Calculated properties

r2SCAN+rVV10 run on NO adsorbed on hydroxylated β-Ga2O3(010), with 5.8 terminal OH and 5.8 bridging OH per nm², coverage 0.73 per nm², intact (remark: not checked against measurements) finished: adsorption energy E_ads (negative = exothermic) = -0.37 eV